Q: What does r²SCAN+rVV10 give for CuPtSe2 (P-3m1)?
A: The total magnetic moment per atom is 0.00 μB per atom.

Q: What does r²SCAN give for the (001) surface of Cu2FeAlTe4 (P-4m2) (remark: may be polar)?
A: The surface energy is 0.76 J m-2.

Q: What does r²SCAN give for HoCrCoSi2 (P4/nmm)?
A: The theoretical density is 7.16 g/cm^3, the decomposition energy (negative if stable) is -35 meV atom⁻¹ and the density of states at the Fermi energy is 0.31 per eV per atom.

Task: estimate the r²SCAN+U result for CdNiO2 (Fd-3m).
Answer: K0 176 GPa

Task: estimate the PBEsol result for CrNiSi (Pnma).
Answer: total magnetic moment per atom 0.00 μB per atom

Q: What does r²SCAN give for Y2Sc3Ni3 (P2_1/c)?
A: The theoretical density is 5.05 g/cm^3, the decomposition energy (negative if stable) is 51 meV atom⁻¹, the cohesive energy is 4.58 eV/atom and the density of states at the Fermi energy is 0.79 per eV per atom.

Task: estimate the r²SCAN result for a Li2SrIn2Ge2(01-15) slab (R-3m).
Answer: surface energy 0.57 J m-2

Task: estimate the r²SCAN+rVV10 result for a Te2O4I(10-2) slab (P-1).
Answer: surface energy 0.26 J m-2

Task: estimate the r²SCAN result for Lu2MoO5 (P4_2/m).
Answer: total magnetic moment per atom 0.00 μB per atom

Q: What does r²SCAN give for Fe2Co2B (Pmma)?
A: The theoretical density is 7.84 g/cm^3, the decomposition energy (negative if stable) is 121 meV atom⁻¹, the cohesive energy is 5.12 eV/atom and the density of states at the Fermi energy is 0.32 per eV per atom.

Q: What does r²SCAN give for Ca2MoCu (Immm)?
A: The formation enthalpy is 0.00 eV/atom.

Q: What does PBEsol give for zinc silicate-II?
A: The theoretical density is 4.67 g/cm^3 and the decomposition energy (negative if stable) is 15 meV atom⁻¹.
When Zn2SiO4 (willemite, R-3) is measured, the density is 3.9 g/cm³.

Q: What does r²SCAN give for zinc germanium phosphide (P-4m2) (remark: the crystal is unstable)?
A: The ΔE for loss of Zn as a solid is 0.99 eV per Zn atom.

Q: What does r²SCAN+rVV10 give for AgGaSnO2 (C2/m)?
A: The total magnetic moment per atom is 0.00 μB per atom.

Task: estimate the r²SCAN result for CoRu3 (P-6m2).
Answer: K0 291 GPa

Q: What does HSE06 give for Ca4PbTe5 (I4/m)?
A: The calculated energy gap is 2.32 eV.